| compound | case | method | remark | result |
|---|---|---|---|---|
| amorphous In-Ga-Zn oxide (In:Ga:Zn = 3:2:1) | In atom (with a share of the trapped electrons; neighbours O at 2.08, 2.13, 2.16 and 2.19 Å; nearest metal In at 2.90 Å; 4.51 Å from the defect) at interstitial H (charge -1; as a hydroxyl; nearest metals Ga at 2.4 Å, In at 2.5 Å, In at 2.8 Å, In at 3.0 Å and In at 3.6 Å) | r²SCAN ΔSCF | not checked against measurements; a learned potential made the glass; it may ionize in a larger cell; metals trap two of the electrons, and in HSE06 such forms are almost never as stable as charge +1; without the cell's charged background, about 0.2 eV higher per unit of positive charge | In 3d core-level shift (CLS) from the mean In binding energy in the pristine film -0.26 eV |
| a-InGaZnO4 obtained at a quenching rate of 3 K ps⁻¹ | nearest metal to an H on metal at an O vacancy holding two H (charge 0) | LAK ΔSCF on r²SCAN geometries | not checked against measurements; a learned potential made the glass; some sites include a lasting rearrangement of the glass | highest In 3d core-level shift among 7 In sites, relative to the mean In 3d binding energy of the defect-free film 0.52 eV; dispersion (1 s.d.) of indium 3d core-level shifts among the 7 such sites occupied by indium 0.32 eV |
| amorphous mixed oxide of indium, gallium and zinc in the atomic proportions 10:1:1 | In atom (with a share of the trapped electrons; neighbours O at 2.05, 2.21, 2.36 and 2.43 Å; nearest metal Ga at 2.70 Å; 1.79 Å from the defect) at an O vacancy holding one H (charge -1; as H on metal; the missing O was bonded to 3 In and 1 Ga; nearest metals In at 1.8 Å, Ga at 1.9 Å, In at 2.4 Å, In at 2.8 Å and In at 3.4 Å) | LAK ΔSCF on r²SCAN geometries | not checked against measurements; a learned potential made the glass; it may ionize in a larger cell; metals trap two of the electrons, and in HSE06 such forms are almost never as stable as charge +1; without the cell's charged background, about 0.2 eV higher per unit of positive charge | In 3d core-level shift (CLS) from the mean In binding energy in the pristine film -0.36 eV |
| amorphous In-Ga-Zn oxide (In:Ga:Zn = 2:3:1) | In atom (with a share of the trapped electrons; neighbours O at 2.11, 2.18 and 2.21 Å; nearest metal Ga at 2.63 Å; 3.56 Å from the defect) at interstitial H (charge -1; as a hydroxyl; nearest metals Zn at 2.3 Å, Zn at 2.4 Å, Ga at 2.5 Å, Ga at 2.6 Å and Zn at 2.7 Å) | HSE06 ΔSCF on r²SCAN geometries | not checked against measurements; a learned potential made the glass; metals trap two of the electrons, and in HSE06 such forms are almost never as stable as charge +1; without the cell's charged background, about 0.2 eV higher per unit of positive charge | In 3d core-level shift (CLS) from the mean In binding energy in the pristine film -0.32 eV |